Calculated properties

Formula & Symmetry & Theory & Result \\
\hline
PbVO$_{3}$Cl & Pnma & r2SCAN+rVV10 & average on-site harmonic force constant for lead 64 N/m; average on-site harmonic force constant for vanadium 620 N/m; average on-site harmonic force constant for oxygen 237 N/m; average on-site harmonic force constant for chlorine 63 N/m \\
Cr(SO$_{4}$)F & C2/c & r2SCAN+U & average on-site harmonic force constant for chromium 387 N/m; average on-site harmonic force constant for sulfur 1229 N/m; average on-site harmonic force constant for oxygen 390 N/m; average on-site harmonic force constant for fluorine 153 N/m \\
Sr$_{3}$Ga$_{2}$Sb$_{4}$ & C2/c & r2SCAN+rVV10 & average on-site harmonic force constant for strontium 56 N/m; average on-site harmonic force constant for gallium 100 N/m; average on-site harmonic force constant for antimony 97 N/m \\
V$_{2}$OF$_{4}$ & C2/c & r2SCAN+U & average on-site harmonic force constant for vanadium 345 N/m; average on-site harmonic force constant for oxygen 166 N/m; average on-site harmonic force constant for fluorine 125 N/m \\